Simulation summary

According to LC-ωPBE-D3(BJ)/SMD//B3LYP-D4, the aqueous cleavage of the Si-O bond of Si(CH3)(OH)2-OSi(OH)3 (a cluster model of a low-k organosilicate) by H3PO4 with H3O⁺ (3 further explicit waters, etchant at 1 mol/L, its parts already together, associative path) (remark: this method missed its lab check) has a Gibbs free energy of the reactant complex relative to the separated reactants at 25 °C of 12.9 kJ mol⁻¹, a G(TS1) − G(separated reactants) for Si–O bond formation with H transfer at 25 °C of 59.3 kJ mol⁻¹, a ΔG(INT1, adduct) at 25 °C relative to separated reactants of 47.0 kJ mol⁻¹, a Gibbs free energy of the second transition state (H transfer) relative to the separated reactants at 25 °C of 69.6 kJ mol⁻¹, a G(INT2, adduct) − G(separated reactants) at 25 °C of 70.3 kJ mol⁻¹ and a Gibbs free energy of TS3 (Si-O bond cleavage) relative to the separated reactants at 25 °C of 79.0 kJ mol⁻¹.
According to ωB97M-V/C-PCM//B3LYP-D4, the aqueous-phase hydrolysis of the Al-N linkage by water in the AlF2(H2O)-NHAl(OH)2(H2O) cluster representing AlN (3 further explicit waters, in pure water, hydrolysis) (remark: this method missed its lab check; includes the metal's uptake of water; the metal may hold too few waters; forms with a further bridge, which can be much lower, were left out) has a Gibbs free energy of the reactant complex relative to the separated reactants at 25 °C of -30.2 kJ mol⁻¹, a free energy change from the separate reactants to the Al-N bond-breaking transition state at 25 °C of 24.5 kJ mol⁻¹ and a G_rel of the product complex (25 °C, reference: infinitely separated reactants) of -68.7 kJ mol⁻¹.
At the LC-ωPBE-D3(BJ)/SMD//B3LYP-D4 level, Ge–O bond cleavage of the Ge(GeH3)3–OGeH3 cluster (native GeOx model) by HF in water (3 further explicit waters, etchant at 1 mol/L, associative path) (remark: this method missed its lab check) shows a Gibbs free energy of the reactant complex relative to the separated reactants at 25 °C of 10.8 kJ mol⁻¹, a relative Gibbs energy of the intermediate adduct (25 °C, separated reactants taken as zero) of 17.3 kJ mol⁻¹ and a G_rel of the product complex (25 °C, reference: infinitely separated reactants) of 13.3 kJ mol⁻¹.
According to ωB97M-V/C-PCM//B3LYP-D4, Si-H bond oxidation by H2O2 together with HCl in water, with the Si(SiH3)(OH)2-H cluster representing silicon (3 further explicit waters, etchant at 1 mol/L, its parts already together, multistep oxidation) (remark: this method missed its lab check) has a Gibbs free energy of the reactant complex relative to the separated reactants at 25 °C of 9.8 kJ mol⁻¹, a free energy of activation from the separated reactants to the first transition state at 25 °C (Si–O bond formation with 2 hydrogen transfers) of 54.2 kJ mol⁻¹, a relative Gibbs energy of the intermediate adduct (25 °C, separated reactants taken as zero) of 38.8 kJ mol⁻¹, a relative Gibbs free energy of transition state 2 vs. separated reactants, H–O bond forming, Si–H and O–O bonds breaking and 2 H transfers, at 25 °C of 102.7 kJ mol⁻¹ and a G_rel of the product complex (25 °C, reference: infinitely separated reactants) of -450.5 kJ mol⁻¹.
At the LC-ωPBE-D3(BJ)/SMD//B3LYP-D4 level, HF attack on a Sc(OH)F(H2O)-OSc(OH)2(H2O) cluster representing Sc2O3 with Sc–O bond rupture in aqueous medium (3 further explicit waters, etchant at 1 mol/L, a path on which the metal first binds the new group) (remark: this method missed its lab check; includes the metal's uptake of water; the metal may hold too few waters; forms with a further bridge, which can be much lower, were left out) shows a Gibbs free energy of the reactant complex relative to the separated reactants at 25 °C of -86.6 kJ mol⁻¹, a Gibbs energy of activation Δ‡G for TS1 measured from the isolated reactants (formation of the Sc-F bond, 25 °C) of -65.6 kJ mol⁻¹, a free energy at 25 °C of the intermediate with the bond unbroken and a new non-aqua ligand on the metal centre, relative to the isolated reactants of -126.5 kJ mol⁻¹, a ΔG of TS2 vs. separated reactants (Sc–O cleavage, 25 °C) of -81.1 kJ mol⁻¹ and a G_rel of the product complex (25 °C, reference: infinitely separated reactants) of -96.8 kJ mol⁻¹.
At the LC-ωPBE-D3(BJ)/SMD//B3LYP-D4 level, aqueous H2O2/F⁻ oxidation of the edge Si(OH)2-Si bond on an H-terminated Si10 cage representing Si(100) (3 further explicit waters, etchant at 1 mol/L, its parts already together, multistep oxidation) (remark: this method missed its lab check) shows a Gibbs free energy of the reactant complex relative to the separated reactants at 25 °C of -3.5 kJ mol⁻¹, a Gibbs energy of activation Δ‡G for TS1 measured from the isolated reactants (formation of the Si-F bond, 25 °C) of 40.5 kJ mol⁻¹, a ΔG(INT1, adduct) at 25 °C relative to separated reactants of 24.9 kJ mol⁻¹, a Gibbs free energy of TS2 (Si–Si bond cleavage) relative to the separated reactants at 25 °C of 46.4 kJ mol⁻¹, a ΔG of the second intermediate vs. separated reactants (bond broken, new group bound to the center, 25 °C) of 31.1 kJ mol⁻¹ and a Gibbs energy of the third transition state relative to the separated reactants (Si-O forms, O-O breaks and 2 H transfers, 25 °C) of 105.0 kJ/mol.
According to PBE0-D3(BJ)/SMD//B3LYP-D4, the SiHF-Si bond along an edge of a ten-atom silicon cage with H caps, as on Si(100), under aqueous peracetic acid/HF oxidation (3 further explicit waters, etchant at 1 mol/L, its parts already together, multistep oxidation) (remark: this method missed its lab check) has a Gibbs free energy of the reactant complex relative to the separated reactants at 25 °C of 21.6 kJ mol⁻¹, a relative Gibbs energy of the intermediate adduct (25 °C, separated reactants taken as zero) of 50.0 kJ mol⁻¹, a ΔG(TS2) vs. separated reactants (Si–O formation, Si–Si and O–O scission, H transfer, 25 °C) of 65.6 kJ mol⁻¹ and a G_rel of the product complex (25 °C, reference: infinitely separated reactants) of -466.0 kJ mol⁻¹.
At the DLPNO-CCSD(T)/CBS//B3LYP-D4 plus ωB97M-V/SMD solvation level, the aqueous cleavage of the Si-H bond of SiH2(GeH3)-H (a cluster model of SiGe) by acid hydrolysis with H3O⁺ (3 further explicit waters, etchant at 1 mol/L, direct path with no adduct) (remark: this method missed its lab check; probably too high, as the hydronium must stay beside the bond) shows a Gibbs free energy of the reactant complex relative to the separated reactants at 25 °C of 35.0 kJ mol⁻¹, a ΔG(separated reactants → TS) at 25 °C for Si–H rupture accompanied by Si–O formation and 3 H transfers of 141.7 kJ mol⁻¹ and a G_rel of the product complex (25 °C, reference: infinitely separated reactants) of -11.3 kJ mol⁻¹.
At the ωB97M-V/C-PCM//B3LYP-D4 level, the aqueous cleavage of the Si-O bond of Si(OH)3-OAl(OH)2(H2O) (a cluster model of a silicate of Al) by H3PO4 (3 further explicit waters, etchant at 1 mol/L, associative path) (remark: this method missed its lab check; includes the metal's uptake of water; the metal may hold too few waters; forms with a further bridge, which can be much lower, were left out) shows a Gibbs free energy of the reactant complex relative to the separated reactants at 25 °C of -12.9 kJ mol⁻¹, a G(TS1) − G(separated reactants) for Si–O bond formation with H transfer at 25 °C of 28.1 kJ mol⁻¹, a relative Gibbs energy of the intermediate adduct (25 °C, separated reactants taken as zero) of 14.9 kJ mol⁻¹ and a ΔG of TS2 vs. separated reactants (Si–O cleavage, 25 °C) of 35.9 kJ mol⁻¹.
According to LC-ωPBE-D3(BJ)/SMD//B3LYP-D4, the aqueous-phase hydrolysis of the In-P linkage by water in the In(OH)2(H2O)-PH2 cluster representing InP (6 further explicit waters, in pure water, hydrolysis) (remark: this method missed its lab check; includes the metal's uptake of water; the metal may hold too few waters) has a Gibbs free energy of the reactant complex relative to the separated reactants at 25 °C of -17.8 kJ mol⁻¹, a ΔG(TS1) vs. separated reactants (H transfer, 25 °C) of 55.3 kJ mol⁻¹, a Gibbs free energy of the intermediate (bond intact, no new ligand other than water on the metal) relative to the separated reactants at 25 °C of 1.7 kJ mol⁻¹ and a G_rel of the product complex (25 °C, reference: infinitely separated reactants) of 4.1 kJ mol⁻¹.
At the r2SCAN-D4/SMD//B3LYP-D4 level, aqueous-phase Si–N bond cleavage by H2O in the silicon nitride model cluster Si(OH)3-NHSiH3 (2 further explicit waters, in pure water, associative path) (remark: this method missed its lab check) shows a Gibbs free energy of the reactant complex relative to the separated reactants at 25 °C of 8.2 kJ mol⁻¹, a free energy of activation from the separated reactants to the first transition state at 25 °C (Si–O bond formation with 2 hydrogen transfers) of 73.4 kJ mol⁻¹, a relative Gibbs energy of the intermediate adduct (25 °C, separated reactants taken as zero) of 19.4 kJ mol⁻¹, a ΔG of TS2 vs. separated reactants (Si–N cleavage, 25 °C) of 22.7 kJ mol⁻¹ and a G_rel of the product complex (25 °C, reference: infinitely separated reactants) of -28.2 kJ mol⁻¹.
At the ωB97M-V/C-PCM//B3LYP-D4 level, the attack of H2O2 on the Si-N bond of the silicon nitride model cluster SiF3-N(SiH3)2 in aqueous solution, cleaving it with the O-O bond of H2O2 preserved (3 further explicit waters, etchant at 1 mol/L, associative path) (remark: this method missed its lab check) shows a Gibbs free energy of the reactant complex relative to the separated reactants at 25 °C of 31.3 kJ mol⁻¹, a Gibbs energy of activation Δ‡G for TS1 measured from the isolated reactants (formation of the Si-O bond, 25 °C) of 48.1 kJ mol⁻¹, a ΔG(INT1, adduct) at 25 °C relative to separated reactants of 26.0 kJ mol⁻¹, a Gibbs free energy of the second transition state (H transfer) relative to the separated reactants at 25 °C of 68.0 kJ mol⁻¹, a G(INT2, adduct) − G(separated reactants) at 25 °C of 30.4 kJ mol⁻¹ and a TS3 free energy referenced to the free reactants (H transfer, 25 °C) of 50.0 kJ mol⁻¹.